First-principles data

According to DFT (PBEsol), HfSnGe2O8 (Cmm2) (+2.4% biaxial strain in the (010) plane) has a hole mass (harmonic mean over directions) of 1.671 m_e, an energy relative to the unstrained cell of 20.68 meV/atom and a mean in-plane stress, positive in tension of 12.47 GPa. According to PBE+D3(BJ), WMoSSe3 (#8) (-0.8% (100) biaxial strain) has a hole mass (harmonic mean over directions) of 0.905 m_e, an energy relative to the unstrained cell of 1.896 meV/atom and a mean in-plane stress, positive in tension of -1.993 GPa. According to rSCAN, Ga3AlP4 (#156) (+1% uniaxial deformation along [0001]) has a hole mass (harmonic mean over directions) of 0.302 m_e, an energy relative to the unstrained cell of 1.124 meV/atom and a uniaxial stress, positive in tension of 1.814 GPa. According to DFT (PBE), LaYO3 (P3m1) (+2.4% biaxial strain in the (0001) plane) (remark: doubtful) has a hole mass (harmonic mean over directions) of 1.261 m_e.